DFT results

With PET-MAD, in a cluster expansion on structures that the potential relaxed and DFT didn't, we obtain for Mg₄HgSe₅ (I-4m2, tetragonal) (pair: Hg Mg) an antisite fraction at 1000 K from an MLIP-based cluster expansion of 80 % and an ordering energy from an MLIP-based cluster expansion of 0.0 meV atom⁻¹.